- hafnium molybdate (HfMo2O8) in P-3m1, biaxial ε∥ = -1.2%, (0001) plane: r2SCAN+D3(BJ) (remark: without LO-TO splitting) top zone-centre optical mode 1040 cm^-1
- Ge2Sn5C in Pmm2: PET-OMat-S (machine-learned potential) cell volume per atom 28 Å^3/atom
- Y3Ca in Pmm2: DFT-PBEsol cell volume per atom 33 Å^3/atom
- chalcopyrite BeCN2 in I-42d: DFT-PBEsol (remark: without LO-TO splitting) top zone-centre optical mode 1084 cm^-1
- InAl6N7 in R3m, -0.5% uniaxial strain along [0001]: DFT (r2SCAN) mean transverse strain ε_trans 0.087 %
- magnesium selenate (MgSeO4) in I-4, biaxial ε∥ = -1.5%, (001) plane: PBE0+SOC calculated VBM–CBM gap 7.1 eV
- PbRhTiLi in F-43m, +0.5% uniaxial strain parallel to [001]: DFT (r2SCAN) ρ_calc 9.428 g/cm3, mean nearest-neighbour (NN) spacing 2.753 Å, distance from titanium to the closest atom in its first coordination shell 2.753 Å, maximum first-shell bond length around titanium 2.753 Å, mean transverse strain ε_trans -0.194 %
- TaTiMo10 in C2/m: MS0 (remark: doubtful: it includes the strain energy of another functional's geometry) formation energy -0.1 eV atom⁻¹
- Cd2MgS3 in Immm: PET-OMAD-S (machine-learned potential) formation energy -0.8 eV atom⁻¹
- NaCaBN2 in I-4m2: DFT-PBEsol softest optical mode frequency at q = 0 (negative if unstable) 132.5 cm^-1, relative permittivity εr (electronic contribution, averaged over directions) 3.082, mean long-wavelength refractive index 1.755, double refraction (ne − no) 0.174
- SnPt4Ti4Si3 in P-43m: DFT-PBEsol (remark: doubtful) relative permittivity εr (electronic contribution, averaged over directions) 18.66, mean long-wavelength refractive index 4.320
- tantalum disulfide (TaS2) in R-3m, biaxial ε∥ = -2.4%, (0001) plane: r2SCAN+D3(BJ) softest optical mode frequency at q = 0 (negative if unstable) 235.4 cm^-1
- Ga2AsSb in Cm, -1.5% uniaxial strain parallel to [100]: PET-OMat-S (machine-learned potential) softest optical mode frequency at q = 0 (negative if unstable) 44.05 cm^-1
- Ta2ZrC in Cmmm, biaxial ε∥ = +2%, (001) plane: DFT (r2SCAN) a-axis length 4.931 Å, cell parameter along the b axis 8.904 Å, c lattice constant 3.058 Å, ρ_calc 11.50 g/cm3, mean nearest-neighbour (NN) spacing 2.224 Å, distance from carbon to the closest atom in its first coordination shell 2.144 Å
- AlCu4Mg in F-43m: DFT-PBEsol formation energy -0.1 eV atom⁻¹
- L12 Co3Ta, (111) plane strained biaxially by +2.4%, remaining dimensions unchanged: PET-MAD-S 1.6 (machine-learned potential) softest optical mode frequency at q = 0 (negative if unstable) 160.3 cm^-1
- CrB-type tantalum monoboride, biaxial ε∥ = +1.6%, (001) plane: DFT-PBEsol calculated VBM–CBM gap 0.0 eV; vs experiment: unstrained TaB (Cmcm): band gap = 0 eV (a metal, no gap)
- Pd2SrSiP in I4mm: MS1 cell volume per atom 18 Å^3/atom
- InNa2CsCl6 in R3: DFT-PBEsol elastic tensor component C33 27.15 GPa, elastic tensor component C44 5.85 GPa, polycrystalline Poisson's ratio ν (Hill average) 0.325, longitudinal acoustic velocity (polycrystalline average) 2.824 km s⁻¹, S-wave velocity of the polycrystalline material 1.439 km s⁻¹, Debye temperature (elastic) 157.5 K
- GaCo3Sc2 in R-3m, +1% uniaxial strain parallel to [1-100]: DFT-PBEsol cell volume per atom 14 Å^3/atom
- Cu3AgPt in R3m, same cell size and shape as NiAgCu3: DFT (r2SCAN) softest optical mode frequency at q = 0 (negative if unstable) 54.98 cm^-1
- Tl4H2SeSBr2 in Pm: DFT (r2SCAN) directionally averaged hole effective mass (harmonic mean) 0.755 m_0, frequency of the highest optical mode at Γ in the computed cell 2626 cm^-1, energy relative to the composition-weighted average of Tl2HSBr and Tl2HSeBr in their P21/m forms 0.950 meV/atom
- Al4Ir5W in P4/mmm: PET-OMAD-S (machine-learned potential) cell volume per atom 14 Å^3/atom
- LuTiSn in P4/nmm: MACE-MPA-0 (machine-learned potential) formation energy -0.5 eV atom⁻¹